| Formula | Symmetry | Functional | per-atom electron population of the occupied In(5p) states | Centroid of the occupied In 5p PDOS (E_F = 0) [eV] |
|---|---|---|---|---|
| HoNiIn | P6̄2m | DFT-r2SCAN | 2.3 | -2.53 |